Simulation summary

the reaction Hf(NH)F* → HfNF* + H* on Hf/N-terminated HfN(100) | RPBE//rev-vdW-DF2 (remark: the barrier may be too low, as DFT didn't follow the whole path) | activation barrier from the adsorbed reactant: 1.21 eV
surface step Si$_{3}$H$_{8}$* → SiH$_{3}$SiHSiH$_{3}$* + H* on the Ni termination of δ-Ni$_{2}$Si(100) (cell axes b < a < c) covered beforehand with 5.7 CO per nm², lateral cell area: 1.05 nm² | r²SCAN+rVV10//rev-vdW-DF2 (remark: the same calculation in rev-vdW-DF2 missed its lab check on clean surfaces' barriers; the layer rearranges into a higher form than its reference, and a lower one may exist; it may split as it lands) | activation barrier from the adsorbed reactant: 0.47 eV
Ir(CH$_{2}$CHCH$_{2}$)(CO)$_{3}$* dissociation to Ir(CH$_{2}$CHCH)(CO)$_{3}$* + H* on H/Ir(211) with an initial coverage of 5.5 H atoms/nm², lateral cell area: 1.82 nm² | rev-vdW-DF2 (remark: this method missed its lab check on clean surfaces' barriers; an adsorbed state may be short-lived; it may split as it lands) | activation barrier from the adsorbed reactant: 0.71 eV
the reaction N2O* → NO* + N* on Pt(111) | RPBE//rev-vdW-DF2 (remark: an earlier saddle may be higher; the reactant is unbound in this method, so this means little) | activation barrier from the adsorbed reactant: 0.62 eV
reaction Ni(CH2CHCH2)(Cp)* → Ni(CH2CHCH)(Cp)* + H* on Ni/Si-terminated NiSi(111) precovered with 4.3 I per nm², lateral cell area: 1.16 nm² | r²SCAN+rVV10//rev-vdW-DF2 (remark: the same calculation in rev-vdW-DF2 missed its lab check on clean surfaces' barriers; the layer rearranges into a higher form than its reference, and a lower one may exist) | activation barrier from the adsorbed reactant: 1.11 eV
reaction Pt(CH3)2(CO)2* → Pt(CH3)(CO)2* + CH3* on Si-terminated PtSi(011) (axes b < a < c) precovered with 5.7 I per nm², lateral cell area: 1.58 nm² | RPBE//rev-vdW-DF2 (remark: the surface itself rearranges; the layer rearranges into a higher form than its reference, and a lower one may exist; the reactant is unbound in this method, so this means little) | activation barrier from the adsorbed reactant: 3.41 eV
AlCl₃* → AlCl₂* + Cl* over the clean Al-terminated D023-ZrAl₃(110) surface | r²SCAN+rVV10//rev-vdW-DF2 (remark: the same calculation in rev-vdW-DF2 missed its lab check) | activation barrier from the adsorbed reactant: 0.19 eV | energy of the transition state relative to the gas-phase reactant: -2.12 eV
reaction Mo((CH$_{3}$)$_{3}$CN)2(N(CH$_{3}$)$_{2}$)2* → Mo((CH$_{3}$)$_{3}$CN)(N(CH$_{3}$)$_{2}$)2* + (CH$_{3}$)$_{3}$CN* on Mo(321) precovered with 16.2 B per nm², lateral cell area: 1.67 nm² | optB88-vdW//rev-vdW-DF2 (remark: the same calculation in rev-vdW-DF2 missed its lab check on clean surfaces' barriers; an adsorbed state may be short-lived; the barrier may be far too high, as the path may not begin at the reactant's lowest pose; the surface itself rearranges; only an estimate, as no saddle converged) | activation barrier from the adsorbed reactant: 0.65 eV